Calculated properties

r2SCAN+rVV10 gives a surface Mo atom (bonded to O and 10 Mo, and to O of the adsorbate; 1.2 Å below the adsorbate-free surface's top heavy atom; one of 2 alike) beside reacted N2O (split into N2 (on Mo) and O (on Mo)) on p(2×1)-O/Mo(110) (0.5 ML, threefold hollow) (adsorbed at an areal density of 0.89/nm²) (remark: other products may be lower) a bond length Mo-O of 2.05 Å, a shortest bond length Mo-Mo of 2.62 Å, a longest bond length Mo-Mo of 3.16 Å and a bond length Mo-O (to the adsorbate) of 2.00 Å.